InGaZnO4 in the amorphous phase, O atom (bonded to 1 In and 2 Ga; 1.71 Å from the defect) at interstitial H (charge -1; as a hydroxyl; nearest metals Zn at 2.5 Å, Ga at 2.6 Å, Ga at 2.6 Å, Zn at 2.7 Å and In at 3.0 Å) / HSE06 on r2SCAN geometries (remark: such values missed their lab check; a learned potential made the glass; it may ionize in a larger cell; metals trap two of the electrons, and in HSE06 such forms are almost never as stable as charge +1; includes a lasting rearrangement of the glass) / ¹⁷O C_Q -5.01 MHz